Computed values

Q: What does r2SCAN give for gamma′-Ni3Al [Pm-3m]?
A: The energy of formation is -0.42 eV per atom.
In experiments on Ni3Al (Pm-3m), the formation enthalpy is -37.6 kcal/mol (Cu3Au type).

Task: estimate the r2SCAN result for Mg2O5Ta2 [R-3] (spin polarisation off).
Answer: energy of formation -2.78 eV per atom

Task: estimate the r2SCAN result for Sr3O2 [P-1].
Answer: energy of formation -2.34 eV per atom

Q: What does r2SCAN+rVV10 give for Fr6STe2 [I4/mmm]?
A: The energy of formation is -1.14 eV per atom.

Task: estimate the r2SCAN result for FeMnSi5 [Amm2].
Answer: energy of formation -0.16 eV per atom

Task: estimate the r2SCAN+rVV10 result for Sc2Si5Sb3 [P3m1].
Answer: energy of formation -0.40 eV per atom

Task: estimate the r2SCAN result for AlInS6Si2 [R3].
Answer: energy of formation -0.81 eV per atom

Q: What does r2SCAN+rVV10 give for HfRu2Te6 [Pnnm]?
A: The energy of formation is -0.43 eV per atom.